| Crystal | System | Method | Remark | Si 2p XPS chemical shift from the mean binding energy in the defect-free 4H-SiC interior [eV] | Initial-state Si 2p CLS vs. the mean line of the defect-free 4H-SiC interior [eV] | Si 2p binding energy shift due to final-state effects, relative to the average inside the 4H-SiC with the defect absent [eV] |
|---|---|---|---|---|---|---|
| SiO2/4H-SiC structure with polar interfaces | Si atom (bonded to 3 C at 1.87 to 1.98 Å; 1.9 Å from the defect's centre; 3.1 Å into the 4H-SiC from the interface at the Si face (0001) of 4H-SiC) at a C vacancy (charge 0; 1.3 Å into the 4H-SiC from the interface at the Si face (0001) of 4H-SiC) in a stack | PBEsol ΔSCF on HSE06 geometries | atoms' shifts narrowly missed their lab check; one small model of the interface; atoms move off their sites; the frozen core made Si's shifts 12% too large in test molecules | -0.47 | -0.13 | -0.34 |